Computed values

## IrCa4O6 [R-3c]
DFT-r2SCAN results
ε_2^inter(0.5 eV): 9.9
ε_2^inter(0.75 eV): 1.9
ε_2^inter(1 eV): 0.30
ε_2^inter(1.25 eV): 0.01
ε_2^inter(1.5 eV): 0.00
ε_2^inter(2 eV): 0.00

## C18H14ClN3O3 [P-1]
r2SCAN+rVV10 results
hole effective mass at 17° from the a axis: 8.5 m0
m_h* (17° from c*): 26 m0
effective hole mass at 17 degrees from the direction perpendicular to the a–c plane: 38 m0

## Bi4Sc5Se [I4/mmm]
r2SCAN+rVV10 results
remark: metallic, and in good metals electrons carry most of the heat
κ_e at 300 K (Wiedemann–Franz, r2SCAN): 12 W m⁻¹ K⁻¹
B/G: 1.73
longitudinal sound velocity: 4.05 km/s
transverse wave speed c_T: 2.31 km/s
average sound velocity: 2.57 km/s
Debye temperature: 260 K
minimum lattice thermal conductivity κ_min: 0.56 W m⁻¹ K⁻¹

## NaLiTi3O7 [Fmmm]
DFT-r2SCAN results
average Bader charge of Na: 0.90 e
average Bader charge of Li: 0.91 e
average Bader charge of Ti: 2.33 e
average Bader charge of O: -1.26 e